DFT results

Compound	Symmetry	Case	Theory	Shortest N-C interatomic distance [Å]	Shortest N-W interatomic distance [Å]	Distance between the N atom and the closest C site of the perfect lattice [Å]	N jump distance [Å]
WC	P-6m2	N migration by the interstitial mechanism, at rest N takes a site of C and pushes that atom out, at the highest saddle for diffusion in three dimensions, N next to 1 C and 1 W	r2SCAN	1.42	1.84	1.32	1.34